First-principles data

- RuAl [P4/mmm], neutral Ru-on-Al antisite, under -2.4% of biaxial strain in the (001) plane, 32-atom cell: DFT-PBEsol electronic DOS in a window of about ±0.4 eV centered on the Fermi energy 0.787 states/eV per atom
- (100)-oriented tetragonal LaCu2Si2 surface [I4/mmm, tetragonal], 8.3 Å film: DFT-PBEsol electronic DOS in a window of about ±0.2 eV centered on the Fermi energy 0.510 states/eV per atom
- monoclinic GeSi2 [C2/m, monoclinic]: DFT-PBEsol a-axis lattice constant 20.27 Å, unit-cell edge length b 3.899 Å, unit-cell parameter c 6.759 Å
- orthorhombic TaTi3Si4 [Pmmm, orthorhombic], Vac_Ta^0 defect, 32-atom cell, from the pure elements: DFT-r2SCAN defect formation enthalpy ΔHf 1.3 eV
- insoluble anhydrite (calcium sulphate), (100) surface, 3.5 Å film: HSE06@PBE calculated bandgap 6.8 eV
- monoclinic LuTaS2Se2 [Pm, monoclinic]: PBE+D3(BJ) a-axis lattice constant 5.811 Å, unit-cell edge length b 3.621 Å, unit-cell parameter c 6.450 Å, density 7.072 g/cc, mean NN distance 2.523 Å, conventional unit cell angle β 90.70 °
- monoclinic AuZnP3 [C2/m, monoclinic]: PET-OMAD-S (machine-learned potential) isotropic shear modulus μ (Hill approximation) 27.80 GPa, Young's modulus (Voigt–Reuss–Hill average) 74.23 GPa
- monoclinic InGaAlP3 [Cm, monoclinic]: DFT-PBE polycrystalline longitudinal sound velocity 5.862 km s⁻¹, polycrystalline transverse sound velocity 3.354 km s⁻¹, θD^el 392.7 K
- Si5Ge3Sn2 [R3m], Sb substituting for Sn (next to 4 Si), 16.7% Sb: optB88-vdW electronic DOS in a window of about ±0.4 eV centered on the Fermi energy 0.209 states/eV per atom
- molybdenite (molybdenum disulphide) [P63/mmc, hexagonal], Fe_Mo defect, 1 in 8: PBE+D3(BJ) a-axis lattice constant 3.148 Å, unit-cell parameter c 12.01 Å, mean dopant-site bond length (CN = 6) 2.328 Å, volumetric strain based on volume per atom -0.535 %
- GeSiO4 [Cmmm], (100) surface, 12.1 Å film: DFT-HSE06 E_vac − E_VBM 9.3 eV
- orthorhombic ZrNb2C3 [Immm, orthorhombic]: DFT-PBE average volume per atom 12 Å^3/atom
- tetragonal Nb5Se4 [I4/m, tetragonal], Nb_i^0 defect, 27-atom cell: DFT-PBEsol largest host-atom relaxation distance 0.262 Å
- (11-20)-oriented rhombohedral RhCo surface [R-3m, rhombohedral], 3.9 Å film: DFT-PBEsol mean NN distance 2.400 Å, slab thickness between the outermost nuclei 2.485 Å, closest atom–atom distance 2.220 Å
- epsilon-InSe [P-6m2], sheet, 3 layers: PBE+D3(BJ) mean NN distance 2.656 Å, geometric thickness (center to center of the outermost atoms) 21.97 Å, mean spacing of neighbouring layers 8.301 Å
- α-PbO2-type germania: rSCAN (remark: doubtful: it includes the strain energy of another functional's geometry) ΔEf -1.8 eV per atom [experiment: GeO2 (phase not stated): formation enthalpy = -2 eV/atom (298 K)]